Calculated properties

- ordered Mg0.75Zn0.25Se (R-3m, rhombohedral): MACE-MPA-0 (machine-learned potential) formation enthalpy -1.03 eV/atom
- La4NiPt3Si4 (C2, monoclinic), at 1.5 GPa: PBEsol lowest q = 0 optical phonon frequency ν_opt (minus sign if imaginary) 60.61 cm^-1